According to DFT (r2SCAN), OsCr₃S₄ [P-1, #2] has a formation energy of -0.37 eV/atom.

At the hybrid DFT (HSE06) level, Bi₂VTi₄ [I4/mcm, #140] (remark: doubtful: it includes the strain energy of another functional's geometry) shows a formation energy of -0.24 eV/atom.